According to DFT (r2SCAN), a neutral Zr-on-Ta antisite (site 2 of 2) in ZrTa4C5 (R-3m) (40-atom cell) has a mean outward shift of the defect site's first shell of neighbours of 0.049 Å and a largest shift of a host atom of 0.052 Å.